DFT results

| Formula | Symmetry | Theory | 6s orbital population per Bi atom (occupied states) | Occupied Bi 6s band centre relative to EF [eV] | 6p orbital population per Bi atom (occupied states) | Occupied Bi 6p band centre relative to EF [eV] |
|---|---|---|---|---|---|---|
| La5Si2Bi2 | Cmce | r2SCAN+rVV10 | 1.6 | -10.73 | 3.6 | -2.27 |